Compound & Space group & System & measured & Method & Remark & Theoretical band gap [eV] \\
\hline
Cu2HfP2(11-20) surface & P-3m1 & 9.4 Å film & - & HSE06 & - & 0.00 \\
TiAgAuGa & P4/nmm & - & - & PBEsol+DMFT & - & 0.00 \\
CrV2MoN4 & P3m1 & - & - & HSE06 & - & 0.00 \\
GeSbTe3 & R3m & ultrathin sheet, 3 layers & - & HSE06 & - & 0.00 \\
Sr2SnI6 & C2/m & - & - & r2SCAN+rVV10 & - & 2.62 \\
MgAuCu2 & I4/mmm & (100) surface, 5.8 Å film & - & HSEsol+SOC & - & 0.00 \\
In2BiO5(100) surface & C2/c & 10.3 Å film & - & HSEsol+SOC & doubtful: the cells may differ in a second way, such as a distortion that only some of them made, so their differences needn't come from the stated change & 0.00 \\
Zr6C2O(010) surface & Pnnm & 8.5 Å film & - & HSE06 & - & 0.00 \\
MoVS4 & Cm & ultrathin sheet, 2 layers & - & LDA & - & 0.00 \\
AgF & P63/mmc & (10-10) surface, 10.6 Å film & bulk AgF (Fm-3m): band gap = 2.8 eV & HSE12 & doubtful & 1.69 \\
BaPdAs & - & (11-20)-cut slab, about 9 Å thick & - & HSE06 & - & 0.00 \\
ZrTi3Fe2As3 & Amm2 & - & - & HSE06 & - & 0.00 \\